DFT results

[one-shot HSE06 on r²SCAN+rVV10 orbitals and geometries] a free-standing (111) film of 6 cation layers cut from polar orthorhombic (Pca21) Hf0.5Zr0.5O2, polar axis c, Hf and Zr in alternate planes, bare (remark: not checked against measurements; includes the effect of the field from its faces' net charge): slab energy in excess of the bulk crystal divided by the total area of both surfaces = 1.322 J m-2, relative energy ΔE referenced to monoclinic P21/c bulk = 378.2 meV per cation